| Formula | Space group | System | Theory | Calculated largest E<sub>g</sub> near the Fermi energy [eV] | Calculated energy separation between the highest filled and lowest empty states [eV] |
|---|---|---|---|---|---|
| RhPCl<sub>2</sub> | - | substitutional Si impurity at the P site in a sheet, 1 out of 9 | r2SCAN meta-GGA | 1.763 | 0.000 |
| Al<sub>6</sub>P<sub>4</sub>AsSb | No. 6 | substitutional Ge impurity at the P site (site 4 of 4), 1 out of 16 | r2SCAN+SOC | 0.860 | 0.000 |